SevenNet-0 (machine-learned potential) predicts that Mn2Fe3 in C2/m, monoclinic has a lowest optical phonon at the zone centre (negative if imaginary) of 118.9 cm⁻¹. PBEsol gives the (10-10) TaMoN2 surface in P-3m1, trigonal (5.0 Å film) a mean distance to the nearest neighbour of 2.105 Å, a distance between the film's outermost nuclei of 3.747 Å and a shortest distance between two atoms of 2.094 Å. PBE predicts that ordered Ga0.2Al0.8As0.8P0.2 in I-4, tetragonal (remark: doubtful) has an electron effective mass of 0.33 m_e. PBE gives the (100) VReSi4 surface in C2/m, monoclinic (7.7 Å film) a mean distance to the nearest neighbour of 2.526 Å, a distance between the film's outermost nuclei of 6.381 Å and a shortest distance between two atoms of 2.508 Å. r²SCAN predicts that a (110) film of AlAs (about 12 Å thick, with Sb for the outermost As) has an electron affinity of 4.23 eV. PBE gives the V(N)^{0} defect (next to 6 Zr) in TiZr2N3 in P-3m1, trigonal (24-atom cell) a density of states within about 0.4 eV of the Fermi level of 0.407 states/eV per atom. optB88-vdW gives the (11-20) Al2CO surface in P-6m2, hexagonal (8.6 Å film) an ionization potential of 5.34 eV. PBEsol gives BaLiTeF in P4/nmm, tetragonal a volume of 24.0 Å³/atom. PBEsol gives a neutral Ge vacancy (site 4 of 5) in Ge5Si11 in Pm (32-atom cell) a mean outward shift of the defect site's first shell of neighbours of -0.218 Å and a largest shift of a host atom of 0.462 Å. PBEsol predicts that the (010) ordered In0.4Ga0.4Al0.2P surface in Imm2, orthorhombic (6.0 Å film) has a mean distance to the nearest neighbour of 2.398 Å, a distance between the film's outermost nuclei of 4.505 Å and a shortest distance between two atoms of 2.342 Å. rev-vdW-DF2 predicts that the (100) WCrSi4 surface in C2/m, monoclinic (3.8 Å film) (remark: doubtful) has a work function of 4.50 eV. LDA gives MnNiCl2I2 in Cm, monoclinic a largest spin moment on one atom of 4.458 μB. PBE gives the (110) surface of NbMn2Al in Fm-3m (6.4 Å film) a work function of 4.63 eV. r²SCAN predicts that the (11-20) surface of trigonal BaSi2 in P-3m1 (10.2 Å film) has a density of states within about 0.2 eV of the Fermi level of 0.272 states/eV per atom. r²SCAN predicts that Sr4Sb4Bi3P in I4mm, tetragonal has a density of 5.965 g/cm³, a mean distance to the nearest neighbour of 2.905 Å, a lattice constant a of 6.634 Å, a lattice constant c of 18.92 Å, a mean distance from P to its nearest neighbour of 2.448 Å and a mean distance from Bi to its nearest neighbour of 2.855 Å. PBE predicts that the Si(As) defect in InGaNAs in Pmm2, orthorhombic (under -2% of biaxial strain in the (100) plane (on the ordered crystal's own axes), 25% Si) has a density of states within about 0.4 eV of the Fermi level of 0.180 states/eV per atom. PBEsol predicts that TaSiC2 in P3m1 has a lattice constant a of 3.202 Å and a lattice constant c of 21.86 Å. r²SCAN predicts that B4Al4P6SbAs in Imm2 has a theoretical band gap of 0.23 eV. r²SCAN gives the Nb(Ta) defect (site 1 of 2) in LaYTa2O8 in P2, monoclinic (1 in 4) a theoretical widest gap near the Fermi level of 4.074 eV and a theoretical gap between filled and empty levels of 4.074 eV. r²SCAN predicts that the (100) ordered Al0.5Ga0.5N surface in P-4m2, tetragonal (14.1 Å film) has an ionization potential of 5.83 eV. PET-OMAD-S (machine-learned potential) predicts that zinc-blende Si0.5Ge0.5 has a bulk modulus of 77 GPa. PET-OMat-S (machine-learned potential) gives ordered Sc0.25Ga0.25Al0.5N in Pmm2, orthorhombic a formation energy of -1.04 eV/atom. r²SCAN predicts that the (10-10) surface of In3Al3P3Sb2As in P31m (6.3 Å film) has a surface energy of 0.49 J/m2. PW91 predicts that the C(i)^{0} defect in Ir (27-atom cell) has a density of states within about 0.4 eV of the Fermi level of 0.902 states/eV per atom. LDA gives the (101) CaCo2As2 surface in I4/mmm, tetragonal (11.2 Å film) a magnetic moment of 0.03 μB/atom. optB88-vdW predicts that the Y(Lu) defect in fluorite-type LuH2 in Fm-3m, cubic (1 in 8) (remark: doubtful: it includes the strain energy of another functional's geometry) has a substitution energy of -0.12 eV. PBE gives the Te(Sb) defect in ordered AlAs0.5Sb0.5 in R3m, rhombohedral (1 in 7) a lattice constant a of 4.235 Å, a lattice constant c of 20.78 Å, a mean distance from the doped site to its 4 nearest neighbours of 2.738 Å and a change in volume per atom of 0.271 %. PBEsol predicts that 6H-SiC has a lattice constant a of 3.085 Å and a lattice constant c of 15.14 Å. When SiC (P63mc) is measured, a = 3.082, c = 15.112 Å (α). SevenNet-0 (machine-learned potential) gives ordered GaSb0.25As0.75 in P-43m, cubic a volume of 25.2 Å³/atom. r²SCAN gives Cd2HgSeTe2 in P3m1 a lattice constant a of 4.564 Å and a lattice constant c of 11.10 Å. HSE06@PBE predicts that the (010) Cd2HgSTe2 surface in Imm2, orthorhombic (4.5 Å film) has a theoretical band gap of 1.87 eV. PBE predicts that the (001) NaCl-type TlI surface (7.1 Å film) has a surface energy of 0.05 J/m2.